Compound	Space group	System	measured	Method	Remark	Result
NiRh3Al8	No. 221	-	-	MACE-MPA-0 (machine-learned potential)	-	G_VRH 40.95 GPa; Hill-averaged Young's modulus 109.4 GPa; largest normal-mode wavenumber at the simulation cell's Brillouin-zone center 309.8 cm^-1; RhAl2–NiAl2 mixing energy (Fm-3m endmembers as reference) -0.443 meV/atom; Voigt-Reuss-Hill Poisson ratio ν_VRH 0.335; speed of sound (longitudinal, polycrystalline) 5.813 km s⁻¹
hexagonal Na3P	P63/mmc	-	formation enthalpy -32 kcal/mol (Na3As type)	SevenNet-0 (machine-learned potential)	-	enthalpy of formation -0.32 eV per atom
CuAl2Se4	I-42m	(101) surface, 9.5 Å film	-	DFT (PBEsol)	-	D(E) averaged from about 0.2 eV below to about 0.2 eV above EF 0.680 states/eV per atom
TaSi2C3(110) surface	No. 36	14.8 Å film	-	optB86b-vdW	-	D(E) averaged from about 0.2 eV below to about 0.2 eV above EF 0.330 states/eV per atom
rutile plumbic oxide(100) surface	-	12.5 Å film	-	DFT-LDA	doubtful: it includes the strain energy of another functional's geometry	surface formation energy 1.13 J/m2
TaPt3Ni(001) surface	No. 15	4.4 Å film	-	SevenNet-0 (machine-learned potential)	-	surface formation energy 1.44 J/m2
ordered Sn0.375Si0.125Ge0.5	No. 8	neutral vacant Ge site (VGe) (site 1 of 8), 48-atom cell	-	r2SCAN meta-GGA	doubtful: a label or description may not fit the structure that was computed	mean radial shift ⟨Δr⟩ of the defect's first neighbours (negative if inward) -0.605 Å
Ni3Sn2Sb	Cmcm	(110) surface, 5.9 Å film	-	PET-OMat-S (machine-learned potential)	-	surface formation energy 1.09 J/m2
SiBi4Te7	No. 164	-	-	GFN1-xTB (tight binding)	-	bulk modulus B0 65 GPa
Mo4S2SeTe5	No. 156	neutral vacant Mo site (VMo) (site 3 of 4), 36-atom cell, from the pure elements	-	rev-vdW-DF2	-	formation energy E_f 3.71 eV
TiSnTaSe6	P3m1	I substituting for Se (site 6 of 6), 1 in 24	-	HISS	-	D(E) averaged from about 0.4 eV below to about 0.4 eV above EF 0.172 states/eV per atom
SnGeO3	No. 148	-	-	vdW-DF	-	Sn2O3–Ge2O3 mixing energy (R-3 endmembers as reference) 56.37 meV/atom
Hf5ZrN5	No. 12	neutral interstitial O (O_i), 44-atom cell	-	AM05	-	D(E) averaged from about 0.4 eV below to about 0.4 eV above EF 0.340 states/eV per atom
CaPtGa5	No. 123	Cd-for-Ga substitution (CdGa) (12-fold site), 1 in 20	-	DFT-LDA	-	D(E) averaged from about 0.4 eV below to about 0.4 eV above EF 0.309 states/eV per atom
Hf3PtCu2Zn3(10-10) surface	No. 189	11.8 Å film	-	r2SCAN+SOC	doubtful: it includes the strain energy of another functional's geometry	surface formation energy 2.23 J/m2
Cu3SbSe4	No. 31	Bi-for-Se substitution (BiSe) (site 1 of 3), 1 in 16	-	PET-OMAD-S (machine-learned potential)	-	substitution energy 0.98 eV